DFT results

1. TiNb3B4 (space group Cm): DFT-HSE06 B_0 272 GPa
2. CsRbH2I4 (space group I422): DFT-PBEsol B_0 9 GPa
3. Ti2Hf3WC3 (space group P3m1): PET-OMAD-S (machine-learned potential) B_0 151 GPa
4. MgCu2Ga (space group P4/mmm): SevenNet-l3i5 (machine-learned potential) (remark: doubtful: it relaxed to a cell whose proportions differ from the given one's by over 8%) B_0 91 GPa
5. Cd2Hg2ZnTe5 (space group Imm2): PET-OMat-S (machine-learned potential) B_0 34 GPa
6. Sc4Se5S (space group Fdd2): DFT-r2SCAN B_0 53 GPa
7. Mg2HgZnS4 (space group P3m1): MACE-MPA-0 (machine-learned potential) B_0 56 GPa
8. LiLu2NbO6 (space group R3): DFT-PBEsol B_0 72 GPa
9. Zr4In3 (space group P6/mmm): DFT-r2SCAN B_0 105 GPa
10. YPt2Al (space group R-3m): PET-MAD-S 1.6 (machine-learned potential) B_0 116 GPa
11. NbAuAg (space group Cmme): DFT-PBEsol B_0 160 GPa
12. Hf3TiP4 (space group P3m1): DFT-HSE06 B_0 153 GPa
13. magnesium chromate(VI) (space group Cmcm): DFT-PBEsol B_0 67 GPa
14. Pb4S3Se (space group Pmmm): DFT (LDA) B_0 66 GPa
15. Zr8TaW (space group P-1): DFT-PBEsol B_0 104 GPa
16. Y3TaS7 (space group Cmcm): MACE-MPA-0 (machine-learned potential) B_0 77 GPa
17. Ti4Si3GeSe4 (space group I-42m): DFT-PBEsol B_0 122 GPa
18. CaOs2Al3 (space group P4/mmm): DFT-PBEsol B_0 120 GPa
19. ZrPtPdZn (space group I-4m2): PET-OMat-S (machine-learned potential) B_0 152 GPa
20. KAgPbF6 (space group P312): DFT-HSE06 B_0 20 GPa
21. Sc4Te7Se (space group Cm): DFT-PBEsol B_0 60 GPa
22. TiSi2O6 (space group C2): DFT-PBEsol B_0 19 GPa
23. HfV2C2 (space group R-3m): PET-MAD-S 1.6 (machine-learned potential) B_0 193 GPa
24. Lu3C (space group Immm): PET-OMat-S (machine-learned potential) B_0 61 GPa